DFT results

DFT (PBEsol) run on TaTiCo6 in Pmm2 (remark: without LO-TO splitting) finished: highest zone-center phonon = 276 cm⁻¹
DFT (PBEsol) run on ZrGa6 in Fm-3m finished: density of states within about 0.2 eV of the Fermi level = 0.456 states/eV per atom